Computed values

Sn3Ge8Si3 (P1), Pb substituting for Si (next to 4 Ge), 1 in 6 / DFT-PBEsol / substitution energy 0.58 eV
rhombohedral ordered Sn$_{0.125}$Si$_{0.875}$C (No. 160) / SevenNet-0 (machine-learned potential) / formation energy -0.07 eV/atom
monoclinic BaBiO3 (C2/m) / DFT-PBEsol / density of states within about 0.4 eV of the Fermi level 0.072 states/eV per atom
YScCS (R3m), (11-20) surface, 3.6 Å film / DFT-PBEsol / surface energy 1.35 J/m2